Calculated properties

formula	space group	system	theory	remark	result	lab value
27R-SiC	R3m	-	r2SCAN	-	lattice thermal conductivity along a at 300 K by the Boltzmann equation in r2SCAN 398.86 W/(m K); lattice thermal conductivity along b at 300 K by the Boltzmann equation in r2SCAN 398.86 W/(m K); lattice thermal conductivity along c at 300 K by the Boltzmann equation in r2SCAN 302.85 W/(m K); free path beyond which half of the heat is carried at 300 K by the Boltzmann equation in r2SCAN 658.3 nm; mean lattice thermal conductivity with one isotope of each element at 300 K by the Boltzmann equation in r2SCAN 413.94 W/(m K); share of the heat-carrying phonons' scattering that is by four-phonon collisions at 300 K by the Boltzmann equation in r2SCAN 1.2 %	SiC (4H, P63mc): thermal conductivity = 345 W/(m K) (single crystal, along c, 300 K, semi-insulating); SiC (6H, P63mc): thermal conductivity = 4.9 W/(cm K), or 490 W/(m K) (in the basal plane, 298 K)
SrGaAsTe	Cmc21	-	r2SCAN	-	formation energy -0.92 eV/atom	-
KBaBiUO7	#74	(100) surface plane	r2SCAN	-	surface energy 0.96 J/m2	-
Ni10Ge2AsO16	R-3m	-	r2SCAN	-	volume 9.9 Å³/atom	-
NaMg4V3O12	#122	-	HSE06	-	calculated band gap 4.96 eV	-
Mg4NiO5	#194	-	r²SCAN+U	-	largest atomic moment 1.67 μB; magnetisation 0.00 T; lead of parallel spins over the best other order -41 meV per magnetic atom	-
Tc2Ru2C	P63/mmc	-	r2SCAN	-	shear modulus 193 GPa; Young's modulus 488 GPa	-
TaB	#141	-	r2SCAN	-	formation energy -0.86 eV/atom	-
triclinic BiNiO3	-	temperature: 300	Boltzmann equation in r²SCAN+U	-	mean width of the phonons, as a share of their frequency, at 300 K by the Boltzmann equation in r2SCAN+U 2.75 %; share of the lattice thermal conductivity that is tunnelling between modes at 300 K by the Boltzmann equation in r2SCAN+U 12.19 %	-
Y2AlTeSeBr3Cl2	#5	gap: G0W0, wavelength: 193, period: 100, width: 30, height: 150	r²SCAN with the gap of G0W0@r²SCAN, with independent particles	-	film's refractive index n at 193 nm 2.53; film's extinction coefficient k at 193 nm 0.56	-
MgAlBO4	#74	-	a fit to the RPA's screening (on r²SCAN's bands)	-	inverse range of the screening 1.54 Å⁻¹	-
CsSnBi	#62	temperature: 300	Boltzmann equation in r²SCAN	-	mean lattice thermal conductivity in r2SCAN at 300 K 0.14 W/(m K); lattice thermal conductivity in its worst direction at 300 K by the Boltzmann equation in r2SCAN 0.12 W/(m K); ratio of the best direction's lattice thermal conductivity to the worst's at 300 K by the Boltzmann equation in r2SCAN 1.31; mean width of the phonons, as a share of their frequency, at 300 K by the Boltzmann equation in r2SCAN 7.73 %; share of the lattice thermal conductivity that is tunnelling between modes at 300 K by the Boltzmann equation in r2SCAN 34.38 %	-
NASICON-type CaTi4(PO4)6	-	-	r2SCAN	-	density 2.96 g/cm³; energy above competing phases -20 meV/atom; cohesive energy 5.97 eV/atom	-
ordered Cd0.5Zn0.5Sb	#14	-	r2SCAN	-	lattice thermal conductivity along c at 300 K by the Boltzmann equation in r2SCAN 1.03 W/(m K)	-
KTe2	#71	-	r²SCAN+rVV10	-	volume 37.3 Å³/atom	-
V6SiAs	#200	-	r2SCAN	-	net magnetic moment 0.00 μB/atom	-
Si(SeO3)2	Pa-3	-	r²SCAN+rVV10	-	net magnetic moment 0.00 μB/atom	-
ordered Ge0.75Si0.25	#122	(001) surface plane	r2SCAN	may be polar	surface energy 1.23 J/m2	-
Pt3GeO8	C2/m	-	HSE06	-	volume 10.3 Å³/atom	-
LiFe2Ga2RhO8	P43212	temperature: 300, grain: 50	r²SCAN+U	-	share of the heat-carrying phonons' scattering that is by four-phonon collisions at 300 K by the Boltzmann equation in r2SCAN+U 3.2 %; free path beyond which half of the heat is carried at 300 K by the Boltzmann equation in r2SCAN+U 213.6 nm; share of the lattice thermal conductivity in r2SCAN+U at 300 K that is left in grains of 50 nm 24 %	-
MgTe9	#5	temperature: 300	r²SCAN+rVV10	-	lattice thermal conductivity along c at 300 K by the Boltzmann equation in r2SCAN 0.70 W/(m K)	-
BeWO4	F-43m	-	HSE06	-	volume 19.7 Å³/atom	-
LaMg3Pd2	P6/mmm	(10-10) surface	r2SCAN	-	surface energy 0.90 J/m2	-
CuGa2AsSe2	#119	temperature: 300	Boltzmann equation in PET-MAD, on a structure that the potential relaxed and DFT didn't	-	mean lattice thermal conductivity at 300 K by the Boltzmann equation in a learned potential 8.49 W/(m K); lattice thermal conductivity in its best direction at 300 K by the Boltzmann equation in a learned potential 9.58 W/(m K); lattice thermal conductivity in its worst direction at 300 K by the Boltzmann equation in a learned potential 6.30 W/(m K); ratio of the best direction's lattice thermal conductivity to the worst's at 300 K by the Boltzmann equation in a learned potential 1.52; mean lattice thermal conductivity with one isotope of each element at 300 K by the Boltzmann equation in a learned potential 8.59 W/(m K); mean width of the phonons, as a share of their frequency, at 300 K by the Boltzmann equation in a learned potential 1.61 %	-